Computed values

At the r²SCAN level, CsCd(NO2)3 (R3) shows an electron mass (in the ab plane) of 19 m_e and an electron mass (along c) of 24 m_e.
At the r²SCAN+U level, nickel difluoride (Pbcn) shows an electron mass (along b) of 4.1 m_e, an electron mass (along a) of 4.2 m_e and an electron mass (along c) of 7.3 m_e.
According to r²SCAN+rVV10, KZC (Pna21) has an electron mass (along a) of 0.44 m_e, an electron mass (along c) of 0.45 m_e and an electron mass (along b) of 0.49 m_e.
At the r²SCAN+rVV10 level, Ac2Br2CdN2 (C2/m) shows an electron mass (along b) of 0.31 m_e, an electron mass (at 15° from [10−1]) of 0.35 m_e and an electron mass (at 10° from [101]) of 0.62 m_e.
According to r²SCAN+U, GaLi2O4V (P-1) has an electron mass (at 3° from [011]) of 3.0 m_e, an electron mass (at 20° from [1−11]) of 4.9 m_e and an electron mass (at 19° from the normal to the bc plane) of 9.9 m_e.
At the r²SCAN level, K3PbCd2F9 (P-3m1) shows an electron mass (in the ab plane) of 0.53 m_e and an electron mass (along c) of 0.55 m_e.
At the r²SCAN level, AmNaO6SrW (Cm) shows an electron mass (at 3° from a) of 4.1 m_e and an electron mass (along b) of 14 m_e.
At the r²SCAN+rVV10 level, C5H5N5 (P21/c) shows an electron mass (at 9° from a) of 1.9 m_e, an electron mass (along b) of 5.1 m_e and an electron mass (at 9° from the normal to the ab plane) of 8.0 m_e.
According to r²SCAN+rVV10, BaCuSbSe3 (P21/m) has an electron mass (along b) of 0.15 m_e, an electron mass (at 7° from the normal to the bc plane) of 0.41 m_e and an electron mass (at 7° from c) of 4.9 m_e.
According to r²SCAN+rVV10, BrFIRb (R3m) has an electron mass (in the ab plane) of 1.3 m_e and an electron mass (along c) of 0.37 m_e.
According to r²SCAN+rVV10, AgBr5K2Zn (Cmc21) has an electron mass (along a) of 0.25 m_e, an electron mass (along c) of 0.42 m_e and an electron mass (along b) of 0.71 m_e.
At the r²SCAN level, AgBiO2 (C2/m) shows an electron mass (along b) of 0.37 m_e, an electron mass (at 4° from c) of 0.38 m_e and an electron mass (at 4° from the normal to the bc plane) of 1.2 m_e.
According to r²SCAN+rVV10, SbCNS3F6 (P-1) has an electron mass (at 21° from the normal to the bc plane) of 6.8 m_e and an electron mass (at 17° from [10−1]) of 23 m_e.
At the r²SCAN+rVV10 level, C2H3N3O5SZn2 (Pnma) shows an electron mass (along a) of 2.3 m_e, an electron mass (along b) of 4.1 m_e and an electron mass (along c) of 20 m_e.
According to r²SCAN+U, Br5Cs2SU (I4mm) has an electron mass (in the ab plane) of 4.1 m_e.
According to r²SCAN+U, F4MnSn (I41md) has an electron mass (in the ab plane) of 2.2 m_e and an electron mass (along c) of 1.7 m_e.
According to r²SCAN+U, iron(II) pyrophosphate (P21/c) has an electron mass (at 25° from the normal to the bc plane) of 10 m_e and an electron mass (at 25° from c) of 20 m_e.
According to r²SCAN+rVV10, Br6HoInSr (P-31c) has an electron mass (in the ab plane) of 1.5 m_e and an electron mass (along c) of 0.93 m_e.
According to r²SCAN, Cs2O4Rb2Rh (C2/m) has an electron mass (along b) of 4.2 m_e and an electron mass (along c) of 5.8 m_e.
At the r²SCAN level, BaHfO6SrZr (P21) shows an electron mass (along b) of 0.44 m_e, an electron mass (along a) of 0.49 m_e and an electron mass (along c) of 1.9 m_e.
According to r²SCAN+rVV10, As4Ba2In2Sr (C2/m) has an electron mass (along b) of 0.13 m_e, an electron mass (at 17° from the normal to the ab plane) of 0.50 m_e and an electron mass (at 17° from a) of 1.4 m_e.
At the r²SCAN+U level, AgCoO3 (P-1) shows an electron mass (at 14° from [10−1]) of 1.4 m_e, an electron mass (at 14° from the normal to the ac plane) of 2.2 m_e and an electron mass (at 5° from [101]) of 2.6 m_e.
According to r²SCAN+U+rVV10, Li2MnGeBr6 (R3) has an electron mass (in the ab plane) of 2.4 m_e and an electron mass (along c) of 1.7 m_e.
At the r²SCAN level, Ge2O8PaTm (I-4m2) shows an electron mass (along c) of 16 m_e.
According to r²SCAN+U, FeMgMnO4 (P4122) has an electron mass (in the ab plane) of 0.83 m_e and an electron mass (along c) of 1.4 m_e.
According to r²SCAN+rVV10, La2S2Te (P-3m1) has an electron mass (in the ab plane) of 0.61 m_e and an electron mass (along c) of 0.88 m_e.
At the r²SCAN+rVV10 level, AsBiTe3 (P21/m) shows an electron mass (along b) of 0.17 m_e, an electron mass (at 35° from the normal to the ab plane) of 0.17 m_e and an electron mass (at 35° from a) of 0.92 m_e.
According to r²SCAN+rVV10, Br5Y2 (P21/m) has an electron mass (along b) of 0.76 m_e, an electron mass (at 10° from the normal to the bc plane) of 2.9 m_e and an electron mass (at 10° from c) of 13 m_e.
At the r²SCAN level, Ag2Cl6HgMg (R3) shows an electron mass (in the ab plane) of 0.42 m_e and an electron mass (along c) of 0.45 m_e.
At the r²SCAN+U level, MgV4O8 (C2) shows an electron mass (along b) of 3.2 m_e, an electron mass (at 4° from a) of 4.1 m_e and an electron mass (at 4° from the normal to the ab plane) of 48 m_e.
According to r²SCAN+rVV10, I4InRb (R3c) has an electron mass (in the ab plane) of 1.0 m_e and an electron mass (along c) of 1.2 m_e.
At the r²SCAN+rVV10 level, C16H18Cl2N2Pd (P-1) shows an electron mass (at 4° from [110]) of 4.5 m_e and an electron mass (at 16° from [01−1]) of 34 m_e.